Computed values

Formula; Symmetry; Method; Shear modulus [GPa]; Young's modulus [GPa]; Poisson ratio; Density [g/cm³]; Hydrostatic bulk modulus [GPa]; Universal anisotropy index
orthorhombic Fe4RhIr3; Pmmm, no. 47; r2SCAN; 94.6; 252; 0.33; 14.1; 247; 2.5
La4AlSi3; Pmm2; r2SCAN; 40.7; 100; 0.23; 5.15; 62.7; 0.39
hexagonal MgHfZn4; P6/mmm, no. 191; r2SCAN; 54.1; 133; 0.23; 7.77; 80.6; 0.96
La3ZnN3; P4/mmm; r2SCAN; 62.7; 159; 0.27; 6.84; 113; 0.05